Simulation summary

Calculations on Ga1 Ir2 Sb1 in P-6m2, #187 with PET-MAD-S 1.6 (machine-learned potential) yield a volume of 17.9 Å³/atom.